Calculated properties

| compound | case | functional | remark | change from the bulk in the spacing between cation layers 7 and 8 (counted from the polarization's positive face) [%] |
|---|---|---|---|---|
| a free-standing (111) film of 8 cation layers cut from polar orthorhombic (Pca21) Hf0.5Zr0.5O2 | polar axis c, Hf and Zr in alternate planes, with 4 × (O replaced by 2 F) on each face per 45 Å² cell | r2SCAN+rVV10 | not checked against measurements | 14.4 |
| Pca2_1 HfO2 (011) slab in vacuum (8 cation layers) | c-axis polarization, substitution of 2 F for one O on both sides of the slab (3 per side, cell area 37 Å²) | r2SCAN+rVV10 | not checked against measurements | -4.8 |